Computed values

Task: estimate the r²SCAN result for the monoclinic Dy5AsS5(101) surface (#12).
Answer: surface energy 0.68 J/m²

Task: estimate the r²SCAN result for the (111) surface of ScNi (Cmcm) (no spin).
Answer: surface energy 1.46 J/m²

Q: What does r²SCAN give for the tetragonal LiMgOF(001) surface (#123)?
A: The surface energy is 0.62 J/m².

Q: What does r²SCAN give for the monoclinic Nb3GaSi5(11-1) surface (#5)?
A: The surface energy is 1.92 J/m².

Q: What does r²SCAN give for the orthorhombic Cu6PtO8(101) surface (#71)?
A: The surface energy is 1.13 J/m².

Q: What does r2SCAN+rVV10 give for the orthorhombic Zn5In4As4Te5(010) surface (#44)?
A: The surface energy is 0.42 J/m².

Task: estimate the r²SCAN result for the (111) surface of Rb2KHgInTeS3 (P21/c) (remark: perhaps lowered by a distortion).
Answer: surface energy 0.23 J/m²

Task: estimate the r²SCAN result for the (103) surface of Mo3Pd2 (I4/mmm).
Answer: surface energy 2.32 J/m²

Q: What does r2SCAN+rVV10 give for the (010) surface of Tl2WO4 (P-1)?
A: The surface energy is 0.35 J/m².

Task: estimate the r2SCAN+U result for the (0001) surface of MgInO2 (R-3m) (remark: perhaps lowered by a distortion).
Answer: surface energy 0.10 J/m²

Q: What does r²SCAN give for the monoclinic Li3Ca2PN4(201) surface (#11)?
A: The surface energy is 0.91 J/m².

Q: What does r²SCAN give for the triclinic Ni6RhZn3Ga2(-221) surface (#1) (no spin)?
A: The surface energy is 1.69 J/m².